DFT results

r²SCAN run on Sc2TaC2Br [#194] finished: cell volume per atom = 14.5 Å3/atom